Si-site Ga at the junction of amorphous Ti₀.₅₀(Si,Ge)0.50 with Si₀.₅Ge₀.₅ (wide sample no. 10, plane 1, site no. 1, local environment: 3 Ge, 1 Si)
functional: r2SCAN (VASP, relaxed)
segregation energy relative to the bulk: -0.397 eV
electron SBH shift: 0.0981 eV
volume change on adding the dopant: -0.273 Å³

S-decorated Ru (101̄1) grain boundary (interstitial site 1 + tight substitutional site, 2× cell)
functional: PET-MAD (a learned potential)
per-defect segregation energy: -0.333 eV
grain-boundary energy γGB: -0.00672 J m⁻²
volume expansion per unit boundary area: 1.17 Å

wide sample 4 of the Si/amorphous Ti₀.₅₀Si₀.₅₀ junction with Si replaced by B at site 1 of the film (coordination shell of 2 Ti and 4 Si)
functional: HSE06 + SOC
segregation energy relative to the bulk: -1.35 eV
electron SBH shift: 0.00805 eV

the reaction of HF with F2(H3SiO)Si-OSiF3
functional: OrbMol (a learned potential, on PBE0 structures)
reaction barrier: 1.000 eV
ΔE_rxn: -0.169 eV

O2 on Be(0001) at +2% strain, with oxygen at 1/2 ML
functional: r2SCAN (VASP)
O₂ dissociation barrier height: 0.00 eV
adsorption energy of dissociatively adsorbed O₂: -12.7 eV
surface work function (WF) before interaction with the incident O₂: 4.53 eV

oxygen on a monolayer of Ru on Pd on Ru(0001) at +2% strain
functional: PET-MAD (a learned potential)
O adsorption energy at 1/4 ML coverage: -4.14 eV
oxygen adsorption energy for the coverage step from 1/4 to 1/2 ML: -3.68 eV
incremental adsorption energy of O from 1/2 to 1 ML coverage: -2.77 eV
perpendicular O vibrational frequency at 1/4 ML: 501 cm⁻¹

Mo Σ3(112) grain boundary with a vacancy at the loose site (2-fold supercell)
functional: r2SCAN meta-GGA
per-defect segregation energy: -0.483 eV
grain-boundary energy γGB: 2.35 J m⁻²
volume expansion per unit boundary area: 0.498 Å
specific grain boundary resistance: 0.8431 fΩ m²

S for Si in plane 3 (site 4, with 1 Ge and 3 Si as neighbours) at a contact of amorphous Ti0.50(Si,Ge)0.50 on Si0.5Ge0.5, wide sample 1
functional: PET-MAD (a learned potential, unrelaxed)
segregation energy relative to the bulk: -0.632 eV

Co Σ19(331) GB with B substituting for Co at the open site
functional: PET-OMATPES (a learned potential)
per-defect segregation energy: -1.06 eV
grain-boundary energy γGB: 0.118 J m⁻²
volume expansion per unit boundary area: 0.591 Å

O-covered Cs(110)
functional: PET-MAD (a learned potential)
O adsorption energy at 1/4 ML coverage: -4.23 eV
oxygen adsorption energy for the coverage step from 1/4 to 1/2 ML: -3.35 eV
incremental adsorption energy of O from 1/2 to 1 ML coverage: -2.52 eV
perpendicular O vibrational frequency at 1/4 ML: 235 cm⁻¹

Σ11(113) coincidence-site-lattice boundary in copper hosting carbon in interstitial cavity 1 (cell size ×2)
functional: PET-MAD (a learned potential, grain ang: 18, relaxed ang: 13)
per-defect segregation energy: -0.675 eV
grain-boundary energy γGB: -0.161 J m⁻²
volume expansion per unit boundary area: 0.256 Å

P_Si defect at film site 5 of Si/a-Ti₀.₅₀Si₀.₅₀ interface sample 1 (coordination environment: 5 Ti, 3 Si)
functional: r2SCAN (VASP, unrelaxed)
segregation energy relative to the bulk: -0.741 eV
electron SBH shift: 0.00668 eV

Σ17(223) copper grain boundary with sulfur replacing the host atom at the roomy site
functional: LDA (VASP, on a learned potential's structure)
per-defect segregation energy: -0.297 eV
grain-boundary energy γGB: 0.625 J m⁻²

O₂ on a clean Au monolayer on Ta(110) under +6.5% strain
functional: PET-MAD (a learned potential)
O₂ dissociation barrier height: 0.00 eV
adsorption energy of dissociatively adsorbed O₂: -2.31 eV

Ga substituting for Si on the film side of the interface between Si and amorphous Ti₀.₃₃Si₀.₆₇ (sample 4, site 1, 4-fold coordinated by Si)
functional: r2SCAN meta-GGA
volume change on adding the dopant: 3.60 Å³
energy change remaining after removal of the dopant: 0.0021 eV
magnitude of the residual volume change after removing the dopant: 0.20 Å³

chemisorbed oxygen on two monolayers of Cu on Ni(111) at +1.7% strain
functional: BEEF-vdW (Quantum ESPRESSO)
O adsorption energy at 1/4 ML coverage: -1.37 eV
work function shift at 1/4 ML coverage: 0.91 eV
perpendicular O vibrational frequency at 1/4 ML: 443 cm⁻¹